DFT results

With PBEsol, we obtain for Bi substituting for Te in Zn3GeTe2F6 [C2] (12.5% Bi) (remark: doubtful: the moment doesn't fit the electron count, so bands are partly filled on this k-mesh) a net spin moment of the cell of 0.778 μB and a largest spin moment on one atom of 0.193 μB.

Calculations on a Ru dopant on a Si site in zircon-type HfSiO4 (sublattice concentration 1/8) with PBEsol (remark: doubtful: two programs disagree under PBEsol) yield a net spin moment of the cell of 2 μB and a largest spin moment on one atom of 0.986 μB.

Calculations on the neutral Cu interstitial in BaSe2O5 [C2/c, no. 15] (supercell of 32 atoms) with r2SCAN+D4 yield a net spin moment of the cell of 1 μB and a largest spin moment on one atom of 0.176 μB.

Calculations on the neutral Co vacancy in MgCoCuO4 [Imma, no. 74] (supercell of 28 atoms) with r²SCAN (remark: doubtful: the moment doesn't fit the electron count, so bands are partly filled on this k-mesh) yield a net spin moment of the cell of 10.13 μB and a largest spin moment on one atom of 0.994 μB.

Calculations on a Zn dopant on a Si site in SiS2 [P21/c, no. 14] (sublattice concentration 1/12) with LDA+U yield a net spin moment of the cell of 1.939 μB and a largest spin moment on one atom of 0.240 μB.

Calculations on an O dopant on a N site in P4N3Cl11 [R3, no. 146] (sublattice concentration 1/6) with PBEsol yield a net spin moment of the cell of 1 μB and a largest spin moment on one atom of 0.209 μB.

With vdW-DF-cx, we obtain for a neutral Au interstitial in MnAuO3 [P21/m, no. 11] (supercell of 30 atoms) (remark: not the ground state; doubtful: the moment doesn't fit the electron count, so bands are partly filled on this k-mesh) a net spin moment of the cell of 24.75 μB and a largest spin moment on one atom of 4.186 μB.

Calculations on a Ge dopant on a Bi site (site 2 of 2) in KNaBi2Ti4O12 [Amm2, no. 38] (sublattice concentration 1/4) with vdW-DF-cx yield a net spin moment of the cell of 1 μB and a largest spin moment on one atom of 0.478 μB.

With TASK, we obtain for a neutral Tc interstitial in KTcCl3 [Cc, no. 9] (supercell of 40 atoms) a net spin moment of the cell of 1 μB and a largest spin moment on one atom of 1.192 μB.

With LDA, we obtain for the neutral H vacancy (next to 6 Rb) in Rb3KH4 [Pm-3m, no. 221] (supercell of 32 atoms) a net spin moment of the cell of 1 μB and a largest spin moment on one atom of 0.014 μB.

With PBEsol, we obtain for a Mn dopant on a Co site in CoPtNi2Al4 [P4mm, no. 99] (sublattice concentration 1/4) (remark: doubtful) a net spin moment of the cell of 0.000 μB and a largest spin moment on one atom of 0.000 μB.

Calculations on the neutral As vacancy (site 3 of 5) in Al7P2As5 [Cm, no. 8] (supercell of 42 atoms) with r2SCAN+D3(BJ) yield a net spin moment of the cell of 1 μB and a largest spin moment on one atom of 0.074 μB.

Calculations on Ga substituting for Cr in rock-salt CrN [Fm-3m] (1 in 16) with PBEsol (remark: not the ground state; doubtful) yield a net spin moment of the cell of 29.38 μB.

With PBEsol, we obtain for a neutral Cl interstitial in Na2PbMnCl6 [R3] (30-atom cell) a net spin moment of the cell of 14 μB and a largest spin moment on one atom of 4.371 μB.

With N12, we obtain for a Rh dopant on an Al site (next to 1 N) in Al6C3N2 [R-3m, no. 166] (sublattice concentration 1/24) (remark: doubtful: the moment doesn't fit the electron count, so bands are partly filled on this k-mesh) a net spin moment of the cell of 0.558 μB and a largest spin moment on one atom of 0.246 μB.

Calculations on the neutral Ge vacancy (site 2 of 2) in SnGe5N8 [I-4, no. 82] (supercell of 28 atoms) with N12 yield a net spin moment of the cell of 4.001 μB and a largest spin moment on one atom of 0.563 μB.

With PBEsol, we obtain for an As dopant on a Zn site in stannite Cu2ZnSiTe4 (sublattice concentration 1/4) (remark: doubtful) a net spin moment of the cell of 0.144 μB and a largest spin moment on one atom of 0.037 μB.

With LDA, we obtain for the neutral Sn vacancy (site 1 of 3) in CdSnO2 [P1, no. 1] (supercell of 24 atoms) a net spin moment of the cell of 0.001 μB and a largest spin moment on one atom of 0.000 μB.

Calculations on a Mn dopant on a Sn site in chalcopyrite ZnSnAs2 (sublattice concentration 1/10) with r²SCAN (remark: doubtful: the moment doesn't fit the electron count, so bands are partly filled on this k-mesh) yield a net spin moment of the cell of 3.154 μB and a largest spin moment on one atom of 3.600 μB.

With r2SCAN+D3(BJ)-ATM, we obtain for a Ca dopant on a Ga site in rock-salt GaN (sublattice concentration 1/16) (remark: doubtful) a net spin moment of the cell of 0.438 μB and a largest spin moment on one atom of 0.032 μB.

Calculations on Ga substituting for Hg in Rb2HgO2 [I4/mmm] (1 in 9) with TASK yield a net spin moment of the cell of 0.993 μB and a largest spin moment on one atom of 0.183 μB.

With optPBE-vdW, we obtain for an In dopant on a vanadium site in MoVTe4 [P-3m1, no. 164] (sublattice concentration 1/6) a net spin moment of the cell of 5.955 μB and a largest spin moment on one atom of 1.236 μB.

With N12, we obtain for a Cl dopant on an O site in ilmenite-type NiTiO3 (sublattice concentration 1/24) (remark: not the ground state) a net spin moment of the cell of 15 μB and a largest spin moment on one atom of 1.445 μB.

With HSE06+D3(BJ), we obtain for a Bi dopant on a Mo site (site 2 of 3) in WMo3S7Te [Pm, no. 6] (sublattice concentration 1/12) (remark: doubtful) a net spin moment of the cell of 1 μB.